DFT results

Calculations on a surface Hf atom (bonded to 6 O, and to Cl of the adsorbate; 3.1 Å below the adsorbate-free surface's top heavy atom) beside the adsorbed product of the step O-H* + O-HfCl3* → (O)2HfCl2* + HCl (earlier: HfCl4 binds at O-H and loses Cl as HCl) on amorphous HfO2 with a surface OH density of 6.7 nm⁻² (areal coverage of 0.84 per square nanometer) with r2SCAN+rVV10 (remark: one small patch, and a learned potential made the glass; the product may have lower forms) yield a distance from Hf to its nearest bonded O neighbour of 2.02 Å, a maximum bond distance r_max(Hf–O) of 2.29 Å and a Hf(surface)-Cl(adsorbate) bond distance of 2.71 Å.